DFT results

Cs2Sr2PAs (P4mm); HSE06; lattice constant a: 5.431 Å; lattice constant c: 8.211 Å; density: 3.750 g/cm³; mean distance to the nearest neighbour: 3.254 Å